Task: estimate the DFT-r2SCAN result for BaPd (Pnma).
Answer: mean Bader charge (Ba) 1.15 e and mean Bader charge (Pd) -1.15 e

Q: What does DFT-r2SCAN give for V6Rh5Ir (#12)?
A: The mean Bader charge (V) is 1.08 e, the mean Bader charge (Rh) is -1.01 e and the mean Bader charge (Ir) is -1.42 e.

Q: What does DFT-r2SCAN give for SrMgSn (#62)?
A: The mean Bader charge (Sr) is 1.33 e, the mean Bader charge (Mg) is 1.39 e and the mean Bader charge (Sn) is -2.72 e.

Task: estimate the DFT-r2SCAN result for CaLaC4 (#12).
Answer: mean Bader charge (Ca) 1.54 e, mean Bader charge (La) 1.90 e and mean Bader charge (C) -0.86 e